Calculated properties

- PbTiP2O8 (C2/m): MACE-MPA-0 (machine-learned potential) minimum optical phonon frequency ω_min at the Γ point (imaginary modes negative) -38.10 cm⁻¹
- MnCo₂Ni₅ (Cmmm): MEAM (force field) minimum optical phonon frequency ω_min at the Γ point (imaginary modes negative) 148.2 cm⁻¹
- Nb₃V (Cmcm): SevenNet-0 (machine-learned potential) minimum optical phonon frequency ω_min at the Γ point (imaginary modes negative) 60.02 cm⁻¹
- Ni₄CrSe₈ (F4̄3m): PET-OMat-S (machine-learned potential) (remark: not the ground state) minimum optical phonon frequency ω_min at the Γ point (imaginary modes negative) 63.50 cm⁻¹